DFT results

Calculations on the (110) surface of NaCu3Ge4O12 (Im-3) (slab: large) with RPBE yield an adsorption energy of OOH by RPBE of 4.52 eV.
Calculations on cubic NaSbTe$_2$ (Fd$\bar{3}$m, #227) with r²SCAN+rVV10 yield a volume of 30.9 Å³/atom.
With r²SCAN+rVV10, we obtain for a neutral Se vacancy in Ca2TeSe (R-3m) a change of the net moment by a vacancy of 0.00 μB.
With HSE06 hybrid DFT, we obtain for monoclinic CdIn$_2$SnN$_4$ (Pc, #7) a calculated band gap of 0.67 eV.
Calculations on tetragonal Ag$_{15}$CuP$_{16}$N$_{32}$ (I$\bar{4}$, #82) with r²SCANh yield a density of 6.26 g/cm³ and an energy above competing phases of 103 meV/atom.
With r²SCAN+rVV10, we obtain for orthorhombic Mg$_4$PoSe$_3$ (Pmn2$_1$, #31) a bulk modulus of 46 GPa.
Calculations on trigonal NaAg$_2$Y$_3$F$_{12}$ (P3, #143) with derived from HSE06, and from the study of self-trapping (r²SCAN, with the carrier's self-interaction removed), with any spin-orbit correction yield a calculated band gap, with any spin-orbit shift, less the depth of the self-trapped hole's level of 1.74 eV.
With r2SCAN meta-GGA, we obtain for orthorhombic InGa$_2$AlO$_6$ (Pna2$_1$, #33) an energy of formation of -2.29 eV/atom.
Calculations on La4Nb6O19 (I222) with r2SCAN meta-GGA yield a calculated band gap of 0.47 eV.
When TaTe2 (phase not stated) is measured, the density is 9.4 g/cm³ (monoclinic). With optB86b-vdW, we obtain for TaTe2 (Cmc21) a density of 9.09 g/cm³, an energy above competing phases of 6 meV/atom and a states at Fermi level of 0.35 per eV per atom.
With r2SCAN meta-GGA, we obtain for a dilute solid solution of copper in rhombohedral MgZr$_3$C$_2$N$_2$ (R$\bar{3}$m, #166) a heat of solution of Cu of 2.12 eV, a heat of solution of Cu at saturation of 2.25 eV, a change of volume by one atom of Cu of 6.3 Å³ and an excess of the heat at saturation over that from the element of 0.14 eV.
With r2SCAN meta-GGA, we obtain for cubic Ca$_{15}$HgO$_{16}$ (Im$\bar{3}$m, #229) an energy of formation of -3.04 eV/atom.